Calculated properties

Formula, System, Theory, Remark, "Minimum segregation energy over all sites, relative to the most stable bulk Mo site (negative if bound) [eV]"
H-decorated Σ5 (310)[001] symmetric tilt grain boundary in bcc Mo, solute coverage of 1.27 nm⁻², PBEsol, the same calculation in r2SCAN missed its lab check, -0.85